{"formula": "amorphous SiO₂ surface with an OH density of 4.1 nm⁻²", "case": "reaction Ru(dmbd)(CO)3 → Ru(dmbd)(CO)2* + CO (Ru(dmbd)(CO)3 = tricarbonyl(2,3-dimethylbutadiene)ruthenium) at a full inhibitor layer of (dimethylamino)trimethylsilane (bound by SiMe3(NMe2) + H* → SiC3H9* + C2H7N; 2.8 per nm²), less one molecule per cell,, at a gas pressure of 10 Pa, in a 1.45 nm² simulation cell", "xc": "transition-state theory on rev-vdW-DF2//r²SCAN+rVV10", "remark": "not checked against measurements; from a constrained structure, not a true saddle; one patch of a glass that a learned potential made; the constraint may raise the top; the slab has a lower form; the true top may be higher; with estimated vibrations", "log10 of the rate constant of the reaction from the adsorbed state in s⁻¹ (250 °C)": -17.5}
{"formula": "(111) facet of CaF₂", "case": "ligand transfer F* + Al(CH3)3 → CH3* + AlF(CH3)2, which hands CH3 to a top Ca atom (originally bonded to 7 F), A = 1.52 nm² per surface cell", "xc": "rev-vdW-DF2//r²SCAN+rVV10", "remark": "not checked against measurements; the ligand ends on another atom", "reaction energy (from the separated reactants to the separated products) [eV]": 1.07}
{"formula": "amorphous Sc2O3", "case": "reaction Sc-O + H2O → Sc-OH + H-O of one molecule with one Sc-O bond, at one 2.14 Å bond picked as typical, with the attacked Sc bonded to 6 O, and the leaving O to 4 Sc at angles of 97°, 98° and 118° to the bond, before the molecule comes", "xc": "r²SCAN+rVV10", "remark": "a learned potential made the glass", "Bader charge of the attacked Sc [e]": 2.07, "Bader charge of the leaving O [e]": -1.37}
{"formula": "free-standing (111) slab of polar orthorhombic (Pca21) HfO₂ with 5 cation layers", "case": "polar axis: c, adsorbed H₂O: 5 per face, cell area: 45 Å²", "xc": "PBEsol on r²SCAN+rVV10 geometries", "remark": "not checked against measurements", "energy of the crystal that it was cut from relative to the bulk monoclinic (P21/c) phase [meV per cation]": 60.0}
{"formula": "diamond cubic Si", "sg": "Fd-3m", "case": "interstitial B, charge -1, atom: B with 4 Si at 1.94 to 2.10 Å, part of the defect", "xc": "r²SCAN ΔSCF", "remark": "such values missed their lab check, which had only other elements; one k-point can split like atoms by about 0.3 eV", "core-level B 1s binding-energy shift (relative to B on Si's site at charge -1) [eV]": -0.55, "initial-state part of the B 1s shift (relative to B on Si's site at charge -1) [eV]": -0.36, "final-state (screening) part of the B 1s shift (relative to B on Si's site at charge -1) [eV]": -0.19}
{"formula": "thermal TiSi₂ ALD (first pulse: Ti(CH₃CH(CH₃)O)4, second pulse: SiH₃CH₃, substrate: Si-terminated TiSi₂(111), Strukturbericht C54)", "case": "doses: 10 Pa for 2 s then 100 Pa for 10 s, with 5 s purges", "xc": "a mean-field microkinetic model on rev-vdW-DF2 (worse than guessing on published processes)", "remark": "this model missed its lab check; the model has no sink for the precursor's carbon, so any that stays limits growth; saturation is unsure, as dense layers rebuild the surface; no growth of TiSi2, with solid C favoured; that may be false, as this functional puts deposition too far uphill", "net Si growth per cycle (400 °C) [atoms/nm²]": 0.00, "net Ti growth per cycle (400 °C) [atoms/nm²]": 0.00}
{"formula": "clean (112̄0)-oriented AlN surface", "case": "reaction Ge (adatom) + Al (top layer) → Ge (top layer) + Al (adatom) (an adatom's exchange into the top layer), lateral cell area of 1.07 nm²", "xc": "r²SCAN+rVV10", "zero-point correction to the activation barrier [eV]": -0.05, "zero-point correction to the reaction energy [eV]": -0.02}
{"formula": "Ta(HCl)N adsorbed on (101̄1)-oriented ε-TaN terminated by nitrogen atoms", "xc": "r²SCAN+rVV10//rev-vdW-DF2", "remark": "the same calculation in rev-vdW-DF2 missed its lab check; some starts fell apart, so it may be short-lived", "formation energy (against Ta(s), HCl(g), NH3(g) and H2(g)) [eV]": -0.98}
{"formula": "loss of one F atom from adsorbed CCCHCCF₂ to the surface, forming CCCHCCF* and F*, on Al-terminated CuAl₂(001) (θ phase)", "xc": "r²SCAN+rVV10//rev-vdW-DF2", "remark": "not checked against measurements", "reaction energy (each species adsorbed separately) [eV]": -1.97}
{"formula": "Ir(MeCp)(chd) adsorbed on Ir(111)", "case": "chd: 1,3-cyclohexadiene", "xc": "rev-vdW-DF2", "shortest bond from adsorbate C to surface Ir [Å]": 2.12, "longest Ir-C bond length within the adsorbate [Å]": 2.42, "longest C-C bond length within the adsorbate [Å]": 1.54, "Ir-H bond length within the adsorbate [Å]": 1.84, "C-H bond length within the adsorbate [Å]": 1.25}
{"formula": "initially bare amorphous Al2O3, after adsorbing 9.9 HF per nm²", "case": "1.11 nm² cell", "xc": "r²SCAN+rVV10", "remark": "a rebuilt layer, which a real surface needn't reach; from a provisional projection; one patch of a glass that a learned potential made; the slab may be too thin", "mean ICOHP of the intact back bonds to Al before the modification (surface O bonded to 1 H of the added atoms) [eV]": -6.83, "mean ICOHP of the intact back bonds to Al after the modification (surface O bonded to 1 H of the added atoms) [eV]": -5.42}
{"formula": "transition state of the gas-phase ligand exchange NiCp2 + AlH3 → NiHCp + AlH2Cp", "case": "on the triplet potential energy surface, elementary step 1 of 2", "xc": "ωB97X-D3(BJ)", "magnitude of the imaginary frequency [cm-1]": 191, "total Hirshfeld charge on the first reactant's atoms [e]": 0.26, "net spin population on the first reactant's atoms": 1.98}
{"formula": "hydroxylated wurtzite ZnO(0001), with 5.6 bridging OH per nm²", "case": "Ga atom (in C2H6GaO; bonded to O and C, and to 2 O of the surface) of the adsorbed product of the step O-GaEt2* + H2O → O-GaEt(OH)* + C2H6 (earlier: GaEt3 binds at O-H and loses Et as C2H6), coverage 0.92 per nm²", "xc": "r²SCAN ΔSCF on r²SCAN+rVV10 geometries", "remark": "its lab check passed, but had no case like this; the slab has an unscreened polarization field; the slab's own field lowers the top's lines by roughly 0.2 eV against the substrate's; its calibration, in a metal, may not carry over; the product may have lower forms", "core-level Ga 2p3/2 binding energy (from the vacuum level of the adsorbate-free surface, calibrated to one measured line) [eV]": 1120.18}
{"formula": "fully oxygen-covered TiN(111), with the O adatoms extending the N sublattice and a third of them carrying H", "case": "surface Ti atom (bonded to 3 O, and to O and C of the adsorbate; 0.7 Å above the adsorbate-free surface's top heavy atom) beside intact adsorbed benzaldehyde, θ = 1.08 nm⁻²", "xc": "r²SCAN ΔSCF on r²SCAN+rVV10 geometries", "remark": "its lab check passed, but had no case like this; an idealized termination; a bond of the surface opens", "core-level Ti 2p3/2 binding-energy shift (relative to the substrate's own line) [eV]": 0.69, "initial-state part of the Ti 2p3/2 shift (relative to the substrate's own line) [eV]": 0.13, "final-state (screening) part of the Ti 2p3/2 shift (relative to the substrate's own line) [eV]": 0.56}
{"formula": "α-gallium mononitride", "case": "substitutional Sb impurity at the N site (SbN), total magnetization (μB): 2 for q = +2, 1 for q = +1", "xc": "r²SCAN", "remark": "the spin is unsure; such values missed their lab check", "emission width at 0 K (electron capture at charge +2) [eV]": 0.35}
{"formula": "monoclinic zirconium(IV) oxide", "case": "substitutional Sr impurity at the Zr site (SrZr)", "xc": "HSE06", "remark": "this charge state isn't settled", "distance from the Sr atom to its nearest neighbour, O (charge +2) [Å]": 2.31, "displacement of the Sr atom from the lattice site (charge +2) [Å]": 0.75, "distance from the Sr atom to its nearest neighbour, O (charge +1) [Å]": 2.30, "displacement of the Sr atom from the lattice site (charge +1) [Å]": 0.25, "distance from the Sr atom to its nearest neighbour, O (charge 0) [Å]": 2.29, "displacement of the Sr atom from the lattice site (charge 0) [Å]": 0.18}